1. InGa2Al2Sb5 (Imm2): SCAN theoretical minimum vertical band gap 0.425 eV